## Pb2TiReO6(31-2) slab (C2/m, monoclinic)
DFT (r2SCAN) results
specific surface energy: 0.93 J m⁻²